Simulation summary

1. amorphous Al2O3 on amorphous SiO2, O atom (bonded to 1 Si at 1.60 Å and 1 Al at 1.71 Å with an angle of 119°; 3.6 Å from the defect's centre; 1.1 Å into the amorphous SiO2 from the interface) at interstitial H (charge -1; 1.5 Å into the amorphous Al2O3 from the interface) in a stack: HSE06 ΔSCF (remark: atoms' shifts narrowly missed their lab check; one small model of the interface; includes this model's interface dipole) O 1s CLS vs. mean BE inside defect-free a-Al2O3 -0.67 eV
2. OZn, vacancy–indium complex (VZn–InZn), charge 0, spin 1/2, about C1 symmetry, nucleus: Zn with 4 O at 1.92 to 2.01 Å, 2.01 Å from the atom with the most spin: DD-PBE0 on HSE06 geometries zinc-67 nuclear quadrupole coupling constant (NQCC) 17.0 MHz, site spin magnetisation (Voronoi-cell integration) 0.008 electrons
3. low-k organosilicate glass (SiCOH) with a 2:3 CH3:Si ratio (Si27C18O45H54 supercell), reaction Si-O + CH3OH → Si-OCH3 + H-O of one molecule with one Si-O bond, at one 1.62 Å bond picked as typical, with the attacked Si bonded to 4 O, and the leaving O to 2 Si at an angle of 145° to the bond, with the molecule beside it, before it reacts: r2SCAN+rVV10 (remark: the glass is a bond-switching model) atoms-in-molecules (AIM) charge on the Si undergoing attack 3.27 e, leaving O Bader charge -1.64 e, net Bader charge on the reacting molecule's O -1.18 e, partial charge (Bader) on the transferred H 0.61 e
4. Cl on O's site in amorphous In-Ga-Zn oxide (In:Ga:Zn = 4:1:1), at an O site originally bonded to Ga at 2.07 Å, In at 2.18 Å, In at 2.19 Å, In at 2.20 Å: HSE06 (relaxed in HSE06) (remark: a learned potential made the glass; not checked against measurements; one site in one model) O-vacancy filling reaction energy vs. ½Cl2 (q_empty = +2, q_filled = +1, E_F at CBM, favorable below zero) -0.34 eV
5. Ta (Im-3m), in tension along [221], other stresses relaxed: r2SCAN (remark: past the first instability in r2SCAN) spacing of the Ta-Ta neighbours stretched most by the load at 22.5% strain in tension 3.482 Å, spacing of the Ta-Ta neighbours stretched most by the load at 25% strain in tension 3.552 Å, spacing of the Ta-Ta neighbours stretched most by the load at 27.5% strain in tension 3.625 Å, spacing of the Ta-Ta neighbours stretched most by the load at 30% strain in tension 3.695 Å, spacing of the Ta-Ta neighbours stretched most by the load at 32.5% strain in tension 3.765 Å, spacing of the Ta-Ta neighbours stretched most by the load at 35% strain in tension 3.837 Å
6. gaseous SiMe2(CF3), name: dimethyl(trifluoromethyl)silicon: PBE0-D3(BJ)//ωB97X-D3(BJ) (remark: not checked against measurements) vertical ionisation energy (VIE) 8.37 eV, adiabatic ionization potential 7.27 eV, E(neutral) − E(anion) with both at the neutral equilibrium geometry 0.90 eV, anion vertical detachment energy 2.19 eV
7. single Ag atom adsorbed on Mo(110): r2SCAN+rVV10 (remark: this method missed its lab check on barriers) lowest-barrier direction's hop activation energy 0.185 eV
8. dissociative electron capture by gaseous SbI2 to give SbI + I⁻: ωB97M-V//ωB97X-D3(BJ) (remark: not checked against measurements) thermodynamic threshold (T = 0 K) -0.99 eV
9. low-density amorphous InGaZnO4 (5.24 g/cm³), O atom (bonded to 3 In; to 3 In and 1 Zn without the defect; 1.82 Å from the defect) at an O vacancy (charge +2; the missing O was bonded to 2 In and 1 Zn; nearest metals In at 2.0 Å, In at 2.1 Å, Zn at 2.3 Å, Ga at 3.1 Å and Zn at 3.2 Å): HSE06 on r2SCAN geometries (remark: such values missed their lab check; a learned potential made the glass; includes a lasting rearrangement of the glass) ¹⁷O quadrupole coupling C_Q (eQV_zz/h) 5.15 MHz
10. wurtzite AlN with 33.3% In on the cation sublattice, (0001) film at -2% biaxial strain, one quasi-random Al32In16N48 cell: LDA (remark: the same calculation in r2SCAN+rVV10 missed its lab check) ε_∞,⊥ 5.26, ε∞ (E ∥ c) 5.59
11. CdSe (F-43m), antiphase boundary on (110), after sliding sideways from the ideal structure: r2SCAN excess volume per unit fault area, ΔV/A 0.115 Å
12. bare TiO2 anatase (101) surface, surface O atom (bonded to 2 Ti, and to Hf of the adsorbate; level with the adsorbate-free surface's top heavy atom; one of 2 alike) beside the adsorbed product of the step HfCl3* → HfCl2* + Cl* (earlier: HfCl4 dissociates at its bond to Cl), coverage 0.86 per nm²: r2SCAN ΔSCF on r2SCAN+rVV10 geometries (remark: its lab check passed, but had no case like this; the product may have lower forms) E_B(O 1s) (adsorbate-free surface E_vac = 0, calibrated to one experimental line) 536.06 eV, O 1s core-level shift with respect to the substrate line 0.48 eV, initial-state O 1s chemical shift referenced to the substrate signal 0.18 eV, final-state component of the O 1s CLS (referenced to the substrate line) 0.30 eV
13. C2LaNi (Amm2, No. 38), r2SCAN structure, axes a < b < c: r2SCAN G/A (ballistic) across (001) 0.359 ×10¹⁵ S/m², G/A (ballistic) across (100) 0.532 ×10¹⁵ S/m², G/A (ballistic) across (010) 0.430 ×10¹⁵ S/m², G/A (ballistic) across (110) 0.506 ×10¹⁵ S/m², G/A (ballistic) across (101) 0.505 ×10¹⁵ S/m², G/A (ballistic) across (011) 0.397 ×10¹⁵ S/m²
14. near-interface V_As at the cation-terminated In0.5Ga0.5As(001)/Al2O3 interface, 4.8 Å into the In0.5Ga0.5As from interface 2, the lower cation-terminated (001) face of In0.5Ga0.5As against Al2O3, at a site bonded to 2 Ga + 2 In: r2SCAN (remark: one site in one model; one charge is only metastable; the same calculation in HSE06 missed its lab check) (+3/+2) charge transition level above the VBM of In0.5Ga0.5As -0.11 eV, (+3/+1) charge transition level above the VBM of In0.5Ga0.5As -0.39 eV, (+2/+1) charge transition level above the VBM of In0.5Ga0.5As -0.67 eV, (+1/0) charge transition level above the VBM of In0.5Ga0.5As 0.48 eV, (+1/-1) charge transition level above the VBM of In0.5Ga0.5As 0.39 eV, (0/-1) charge transition level above the VBM of In0.5Ga0.5As 0.29 eV
15. B2H6 on F-terminated monoclinic ZrO2(-111), 18.0 F per nm², coverage 0.75 per nm², intact: r2SCAN+rVV10 (remark: not checked against measurements; the surface is metastable, as it has a lower form) adsorption energy, negative when adsorption is favourable -0.38 eV
16. rhombohedral Sb2Te3 (R-3m), Ti on Sb's site: r2SCAN+rVV10 Q_Bader(Ti), q = +1 1.51 e, Q_Bader(Ti), q = 0 1.41 e
17. gaseous SiF(OH), name: fluoro(hydroxo)silicon: binary-encounter-Bethe (BEB) theory on Hartree-Fock orbitals with an ωB97M-V threshold (remark: not checked against measurements) maximum total electron-impact ionization cross section 5.34 Å², position of the maximum in the electron ionisation cross-section 88 eV
18. C in an interstitial site at the RuAl(110)–Ti(0001) coincidence boundary, one solute atom per 1.26 nm², matched at 10:18 surface cells, rotated by 5.3°, Ti strained by -2.2% and -4.2%: r2SCAN (remark: this method missed its lab check; an idealized interface, with no sites tried inside the Ti; a lower, rearranged form isn't counted; the conductor would break within itself first) change in ideal work of separation per segregant atom, Rice-Wang thermodynamic model, segregant on the RuAl fracture surface (negative if embrittling) 0.54 eV, solute effect on work of separation, ΔW_sep per unit area, solute on the RuAl cleavage surface 0.07 J/m²
19. slab model of the orthorhombic Pca21 Hf0.5Zr0.5O2 (001) surface (free-standing, 6 cation layers), polar axis c, Hf and Zr in alternate planes, with 1 × (O added as a peroxide) on each face per 26 Å² cell, faces named by its polarization as cut: r2SCAN+rVV10 (remark: not checked against measurements; the film left that phase as it relaxed, and what it became depends on the search) mean QTAIM charge of the cations in cation plane 1 from the surface at the positive end of the polarization 2.62 e, mean QTAIM charge of the cations in cation plane 2 from the surface at the positive end of the polarization 2.66 e, mean QTAIM charge of the cations in cation plane 3 from the surface at the positive end of the polarization 2.66 e, mean QTAIM charge of the cations in cation plane 4 from the surface at the positive end of the polarization 2.66 e, mean QTAIM charge of the cations in cation plane 5 from the surface at the positive end of the polarization 2.66 e, mean QTAIM charge of the cations in cation plane 6 from the surface at the positive end of the polarization 2.62 e
20. gas-phase dissociative ionization e⁻ + SeCl(NEtMe) → SeCl⁺ + NEtMe + 2 e⁻: ωB97M-V//ωB97X-D3(BJ) (remark: not checked against measurements) thermodynamic threshold (T = 0 K) 11.60 eV
21. isolated neutral Rb–Xe atom pair, lowest electronic state found, classical scattering by the repulsive part of the potential, by centre-of-mass energy: scalar-relativistic CCSD(T) (remark: not checked against measurements) σ_MT(E = 100 eV) 6.24 Å², σ_MT(E = 300 eV) 3.63 Å², σ_MT(E = 1000 eV) 1.90 Å², σ_MT(E = 3000 eV) 0.994 Å²
22. the reaction SiHCl* → SiH* + Cl* on W(110): harmonic transition-state theory on RPBE//rev-vdW-DF2 log10(k_1/s⁻¹), forward step, T = 200 °C 4.0, log10(k_1/s⁻¹), forward step, T = 300 °C 5.4, log10(k_1/s⁻¹), forward step, T = 400 °C 6.4, log10(k_rev/s⁻¹) at 300 °C, per site at unit coverages 1.2
23. gas-phase reaction TeCl(NHtBu) → TeCl + NHtBu: a collision-limit estimate on ωB97M-V//PBE0-D3(BJ) (remark: not checked against measurements; spin-orbit coupling is treated only roughly) log10 of an upper bound on the high-pressure rate constant in s⁻¹ at 200 °C -5.3, log10 of an upper bound on the high-pressure rate constant in s⁻¹ at 300 °C -1.1, log10 of an upper bound on the high-pressure rate constant in s⁻¹ at 400 °C 1.8
24. amorphous In-Ga-Zn oxide (In:Ga:Zn = 1:1:2), Zn atom (neighbours O at 1.98, 1.99 and 2.01 Å; H at 1.67 Å; nearest metal Zn at 2.73 Å; 1.67 Å from the defect) at an O vacancy holding one H (charge +1; as H on metal; the missing O was bonded to 1 In, 1 Ga and 2 Zn; nearest metals Zn at 1.9 Å, Zn at 1.9 Å, In at 2.3 Å, Ga at 2.9 Å and Ga at 3.6 Å): HSE06 on r2SCAN geometries (remark: such values missed their lab check; a learned potential made the glass) QCC C_Q for Zn-67 23.4 MHz, EFG asymmetry parameter η 0.28
25. Ce-doped t-Hf0.5Zr0.5O2 (P42/nmc, 9.38% Ce on cation sites), stress-free, one quasi-random Zr15Hf14Ce3O64 cell: r2SCAN+rVV10 (remark: not checked against measurements) ε_∞ (mean) 5.16
26. amorphous Al2O3 surface with an OH density of 7.2 nm⁻², reaction O-H* + MoOCl4 → O-MoOCl3* + HCl at a full inhibitor layer of (dimethylamino)trimethylsilane (bound by SiMe3(NMe2) + H* → SiC3H9* + C2H7N; 2.7 per nm²), 1.11 nm² cell, gas at 10 Pa: transition-state theory on rev-vdW-DF2//r2SCAN+rVV10 (remark: not checked against measurements; one patch of a glass that a learned potential made; the slab has a lower form; with estimated vibrations) Arrhenius activation energy referenced to the adsorbed state at 400 °C 1.31 eV, log10 of the surface reaction rate constant relative to the adsorbed state, k in s⁻¹, T = 400 °C 2.6, common logarithm of the rate coefficient for the reverse process (per second) at 400 °C 10.9, decadic logarithm of the reaction probability per incident molecule at 400 °C -10.5
27. bare (0001) face of ruthenium, reaction Ru(EtCp)2 → C14H17Ru* + H* (by C-H scission; Ru(EtCp)2 = bis(ethylcyclopentadienyl)ruthenium) at a full inhibitor layer of chlorotrimethylsilane (bound by SiMe3Cl → SiC3H8Cl* + ½ H2; 1.9 per nm²), less one molecule per cell,, 1.57 nm² cell: rev-vdW-DF2//r2SCAN+rVV10 (remark: not checked against measurements; an unconfirmed saddle; the inhibitors move aside, over an unknown barrier; the reference layer relaxed to a lower form) apparent activation energy relative to the separated reactants -0.89 eV, transition-state energy relative to the adsorbed state 0.51 eV, ΔE‡ shift of the TS level by the inhibitor (inhibited − uninhibited, best site on each) 0.95 eV
28. EI fragmentation of gaseous B(CF3) to B⁺ (B(CF3) + e⁻ → B⁺ + CF3 + 2e⁻): CCSD(T)//ωB97X-D3(BJ) (remark: not checked against measurements) thermodynamic threshold (T = 0 K) 11.61 eV
29. wurtzite AlN alloyed with Zn and Ge at 25% and 25% of the cation sites, respectively, stress-free, one quasi-random Al24Zn12Ge12N48 cell: r2SCAN low-frequency dielectric constant for E ⊥ c, clamped cell 9.29, ε_33^S (static) 10.26
30. gas-phase dissociation TiCl3(OtBu) → TiCl3 + OtBu: B2GP-PLYP-D3(BJ)//ωB97X-D3(BJ) (remark: not checked against measurements) dissociation energy at 0 K 4.54 eV
31. monoclinic HfO2, silver interstitial defect (Ag_i), net spin 1 μB at charge 0 and 0 μB at charge -1: r2SCAN (remark: one charge is never the lowest (negative U); such values missed their lab check) E(q = 0, R_eq of q = -1) − E(q = 0, R_eq of q = 0) 1.34 eV, Huang–Rhys factor S for relaxation in charge state 0 from the geometry of charge state -1 54, ħΩ (charge 0, 0/-1 configuration coordinate) 21 meV, E(q = -1, R_eq of q = 0) − E(q = -1, R_eq of q = -1) 0.95 eV, Huang–Rhys factor S for relaxation in charge state -1 from the geometry of charge state 0 38, ħΩ (charge -1, 0/-1 configuration coordinate) 19 meV
32. bare (111) face of copper, reaction Ru(EtCp)2 → C14H17Ru* + H* (by C-H scission; Ru(EtCp)2 = bis(ethylcyclopentadienyl)ruthenium) at a full inhibitor layer of acetylacetone (enol) (bound by Hacac → C5H7O2* + ½ H2; 2.7 per nm²), 1.48 nm² cell: r2SCAN+rVV10 (remark: an unconfirmed saddle; the inhibitors move aside, over an unknown barrier) C–H distance of the forming or breaking bond in the activated complex 1.67 Å, H–Cu distance of the forming or breaking bond in the activated complex 1.59 Å, C–Cu distance of the forming or breaking bond in the activated complex 2.02 Å